the hafnium zirconium titanium oxide Hf2ZrTiO8 in #6 (ε_[010] = +0.8%, uniaxial) was studied in PET-MAD-S 1.6 (machine-learned potential), where its volume equals 11.3 Å³/atom. ScGa2PO7 in #8 (ε_[010] = +0.75%, uniaxial) was studied in DFT-LDA, where its energy relative to the unstrained cell equals 0.144 meV/atom and its uniaxial stress, positive in tension equals 0.820 GPa. Within LDA+U, the magnesium manganese oxide MgMnO2 in #166 (remark: not the ground state) is found to have a magnetic moment of 1.25 μB/atom. Within PBE+D3(BJ), the cesium rubidium lead iodide CsRbPb2I6 in #123 is found to have a hole mass (harmonic mean over directions) of 0.118 m_e. A sheet of BiSbTe3 (+0.75% biaxial strain in its plane) was studied in WC, where its electron effective mass equals 0.09 m_e. Within rSCAN, HfSn2SiO8 in #47 is found to have a hole mass (harmonic mean over directions) of 2.045 m_e. TaNbO5 in Pmn21 (-0.75% biaxial strain in the (010) plane) was studied in PET-MAD-S 1.6+D3(BJ) (machine-learned potential), where its energy relative to the unstrained cell equals 1.914 meV/atom and its mean in-plane stress, positive in tension equals -3.035 GPa. Within r2SCAN meta-GGA, the iron gallium carbide Fe3GaC in #221 (remark: doubtful: it includes the strain energy of another functional's geometry) is found to have a formation energy of 0.10 eV/atom. Within r2SCAN meta-GGA, the bismuth gallium aluminum nitride Bi2Ga2AlN5 in #119 (remark: doubtful) is found to have a density of states at the Fermi level of 0.075 states/eV per atom. Within DFT (PBE), TiSiC2 in #156 is found to have an elastic Debye temperature of 686.1 K. Within PBE+D3(BJ), W4S5Se3 in Cm (+3% biaxial strain in the (100) plane) is found to have a volume of 19.2 Å³/atom. SnPb4SeTe4 in #160 was studied in revTPSS, where its volume equals 32.6 Å³/atom. the Fe-Co compound Fe15Co in #221 was studied in DFT (PBEsol), where its magnetic moment equals 2.15 μB/atom. cadmium(II) iodide in #160 was studied in SevenNet-l3i5+D3(BJ) (machine-learned potential), where its formation energy equals -0.86 eV/atom. Measurements on CdI2 (phase not stated) find a formation enthalpy of -48.4 kcal/mol, or -0.6996 eV/atom (298 K). Within DFT (PBEsol), MnFeNiAl in F-43m is found to have a formation energy of -0.27 eV/atom. Within PET-OMAD-S (machine-learned potential), V4CP2 in #189 (ε_[11-20] = -4.5%, uniaxial) is found to have an energy relative to the unstrained cell of 21.25 meV/atom and a uniaxial stress, positive in tension of -13.61 GPa.